Calculated properties

SCAN0 predicts that YScAlN3 in P3m1 (+1.6% uniaxial strain along [1-100], other dimensions held) has a calculated bandgap energy of 2.34 eV.